tetragonal Y₄Te₅(001) surface in I4/m, tetragonal, slab: large
functional: r2SCAN meta-GGA
E_ads(H) from r2SCAN: 0.08 eV
E_ads(N) from r2SCAN: 0.51 eV
difference in adsorption energies (H minus N) at the r²SCAN level: -0.44 eV

orthorhombic ZrSn₂(311) surface in Fddd, orthorhombic, slab: large
functional: r2SCAN meta-GGA
E_ads(H) from r2SCAN: -0.24 eV
E_ads(N) from r2SCAN: -1.08 eV
difference in adsorption energies (H minus N) at the r²SCAN level: 0.84 eV

tetragonal praseodymium monosilicide(001) surface in I4₁/amd, tetragonal, slab: large
functional: r2SCAN meta-GGA
E_ads(H) from r2SCAN: -0.44 eV
E_ads(N) from r2SCAN: -1.18 eV
difference in adsorption energies (H minus N) at the r²SCAN level: 0.75 eV

orthorhombic Mn₅Rh₄Au₄Sn(001) surface in Pmmn, orthorhombic
functional: r2SCAN meta-GGA
E_ads(H) from r2SCAN: -0.10 eV
E_ads(O) from r2SCAN: 1.94 eV
difference in adsorption energies (H minus O) at the r²SCAN level: -2.04 eV

tetragonal Ti₂VCN₂(001) surface in I4/mmm, tetragonal, slab: large
functional: r2SCAN meta-GGA
E_ads(H) from r2SCAN: 0.51 eV

monoclinic Hf₂TiMoC₄(111) surface in P2/m, monoclinic, slab: large
functional: r2SCAN meta-GGA
E_ads(H) from r2SCAN: -0.17 eV
E_ads(S) from r2SCAN: -1.23 eV
difference in adsorption energies (H minus S) at the r²SCAN level: 1.06 eV

trigonal MgZr₂Ta₃C₆(101̄4) surface in P3̄m1, trigonal
functional: r2SCAN meta-GGA
E_ads(H) from r2SCAN: -1.09 eV
E_ads(S) from r2SCAN: -1.36 eV
difference in adsorption energies (H minus S) at the r²SCAN level: 0.27 eV

tetragonal Ni₅Cd₂GeB₂(110) surface in P4/mbm, tetragonal, slab: large
functional: r2SCAN meta-GGA
E_ads(H) from r2SCAN: -0.26 eV
adsorption energy of CO calculated with the r²SCAN functional: -1.25 eV
difference in adsorption energy (H minus CO) at the r2SCAN level: 0.99 eV

trigonal Ni₉Zn₂Al₇(101̄0) surface in P3̄1m, trigonal, slab: large
functional: r2SCAN meta-GGA
E_ads(H) from r2SCAN: -0.54 eV
adsorption energy of CH₃ calculated with the r²SCAN functional: 0.62 eV
difference in adsorption energy (H minus CH₃) at the r2SCAN level: -1.16 eV

CsNi4As2 in R-3m, (0001) surface, slab: large
functional: r2SCAN meta-GGA
E_ads(H) from r2SCAN: 0.33 eV

hexagonal Ni₂GaSi(0001) surface in P6̄m2, hexagonal, slab: large
functional: r2SCAN meta-GGA
E_ads(H) from r2SCAN: -0.63 eV
E_ads(Cl) from r2SCAN: -1.19 eV
difference in adsorption energies (H minus Cl) at the r²SCAN level: 0.56 eV

hexagonal NaPt₃AgB(0001) surface in P6/mmm, hexagonal, slab: large
functional: r2SCAN meta-GGA
E_ads(H) from r2SCAN: -0.54 eV
E_ads(S) from r2SCAN: -1.36 eV
difference in adsorption energies (H minus S) at the r²SCAN level: 0.81 eV

ZrI3 in P63/mcm, (10-10) surface, slab: large
functional: r2SCAN meta-GGA
E_ads(H) from r2SCAN: 0.31 eV
adsorption energy of CO calculated with the r²SCAN functional: -0.06 eV
difference in adsorption energy (H minus CO) at the r2SCAN level: 0.36 eV

NiPtSn in P63/mmc, (0001) surface
functional: r2SCAN meta-GGA
E_ads(H) from r2SCAN: 0.05 eV

Ca3LaFe8As8 in C2/m, (001) surface
functional: r2SCAN meta-GGA
E_ads(H) from r2SCAN: 0.22 eV
adsorption energy of CO calculated with the r²SCAN functional: -0.25 eV
difference in adsorption energy (H minus CO) at the r2SCAN level: 0.47 eV

HfTi5N4 in C2/m, (100) surface
functional: r2SCAN meta-GGA
E_ads(H) from r2SCAN: -0.99 eV
adsorption energy of OH calculated with the r²SCAN functional: -1.89 eV
difference in adsorption energy (H minus OH) at the r2SCAN level: 0.91 eV

tetragonal RbBaTa₂Nb₃O₉(001) surface in P4mm, tetragonal
functional: r2SCAN meta-GGA
E_ads(H) from r2SCAN: 0.12 eV
E_ads(S) from r2SCAN: -1.02 eV
difference in adsorption energies (H minus S) at the r²SCAN level: 1.14 eV

tetragonal Y₂ZrN₃(001) surface in I4/mmm, tetragonal, slab: large
functional: r2SCAN meta-GGA
E_ads(H) from r2SCAN: -0.43 eV

orthorhombic copper dialuminide(001) surface in Fddd, orthorhombic, slab: large
functional: r2SCAN meta-GGA
E_ads(H) from r2SCAN: -0.34 eV
E_ads(N) from r2SCAN: -1.12 eV
difference in adsorption energies (H minus N) at the r²SCAN level: 0.78 eV

tetragonal TiGeSb(001) surface in P4/nmm, tetragonal, slab: large
functional: r2SCAN meta-GGA
E_ads(H) from r2SCAN: -0.09 eV

hexagonal osmium trichloride(101̄0) surface in P6₃/mcm, hexagonal, slab: large
functional: r2SCAN meta-GGA
E_ads(H) from r2SCAN: 0.66 eV
adsorption energy of CO calculated with the r²SCAN functional: -0.80 eV
difference in adsorption energy (H minus CO) at the r2SCAN level: 1.46 eV

rhombohedral TiWC₂(101̄4) surface in R3̄m, rhombohedral, slab: large
functional: r2SCAN meta-GGA
E_ads(H) from r2SCAN: -0.04 eV

orthorhombic CeBC(111) surface in Cmcm, orthorhombic, slab: large
functional: r2SCAN meta-GGA
E_ads(H) from r2SCAN: -0.74 eV

Rh2In2Sb in P21/m, (001) surface, slab: large
functional: r2SCAN meta-GGA
E_ads(H) from r2SCAN: -0.26 eV
E_ads(S) from r2SCAN: -0.85 eV
difference in adsorption energies (H minus S) at the r²SCAN level: 0.59 eV